First-principles data

antiparallel bilayer of GaSe-type AlTe midway between AbbA BaaB and AbbA CbbC stacking, sites lettered from the bottom, anions in capitals
functional: HSE06-D3(BJ) on r2SCAN+rVV10 geometries
remark: not checked against measurements; sensitive to the layer spacing, which this method didn't relax
E − E(AbbA BaaB): 26.06 meV per unit cell

a bilayer of GaSe-type Ga2SSe (S-Ga-Ga-Se from the bottom) in AbbA AccA stacking, sites lettered from the bottom, anions in capitals
functional: LDA
remark: not checked against measurements
E − E(AbbA BaaB): 53.16 meV per unit cell
spacing of the atomic planes bounding the van der Waals gap: 3.765 Å
potential step (top vacuum minus bottom vacuum): 448.1 mV

bilayer of GaSe-type Ga2SeTe (Te-Ga-Ga-Se from the bottom) on GaSe-type Ga2SeTe (Se-Ga-Ga-Te from the bottom) in AbbA AccA stacking, sites lettered from the bottom, anions in capitals
functional: HSE06-D3(BJ) on r2SCAN+rVV10 geometries
remark: not checked against measurements; sensitive to the layer spacing, which this method didn't relax
E − E(AbbA BaaB): 138.13 meV per unit cell

bilayer of GaSe-type GaInS2 (S-Ga-In-S from the bottom) midway between AbbA BaaB and AbbA CbbC stacking, sites lettered from the bottom, anions in capitals
functional: r2SCAN+rVV10
remark: not checked against measurements
E − E(AbbA BaaB): 16.70 meV per unit cell
spacing of the atomic planes bounding the van der Waals gap: 3.225 Å
potential step (top vacuum minus bottom vacuum): -782.9 mV

an antiparallel bilayer of GaSe-type AlS in AbbA AccA stacking, sites lettered from the bottom, anions in capitals
functional: optB86b-vdW
remark: not checked against measurements
E − E(AbbA BaaB): 59.51 meV per unit cell
spacing of the atomic planes bounding the van der Waals gap: 3.717 Å

bilayer of GaSe-type In2SeTe (Te-In-In-Se from the bottom) on GaSe-type In2SeTe (Se-In-In-Te from the bottom) with its upper layer shifted 5/6 of the cell's long diagonal from AbbA AccA stacking, sites lettered from the bottom, anions in capitals, AbbA BaaB is at 1/3
functional: r2SCAN+rVV10
remark: not checked against measurements
E − E(AbbA BaaB): 59.86 meV per unit cell
spacing of the atomic planes bounding the van der Waals gap: 3.883 Å